Simulation summary

DFT (PBEsol) gives Ca replacing Sc (Ca_Sc) (site 1 of 2) in Sc2Ga3AlN6 (space group P3m1) (16.7% Ca) a calculated widest band gap in the vicinity of the Fermi level of 1.436 eV and a calculated highest occupied to lowest unoccupied eigenvalue gap of 0.000 eV. DFT (PBEsol) gives Sn2HfGeN4 (space group Cm) a bulk elastic modulus of 95 GPa. DFT (PBE) gives a (001)-oriented slab of Cr (about 10 Å thick, with Mn for the outermost Cr) (remark: doubtful) an electron work function of 3.9 eV. BLYP predicts that the (11-20) surface of VN (space group P63mc) (7.4 Å film) has a surface formation energy of 1.2 J/m2.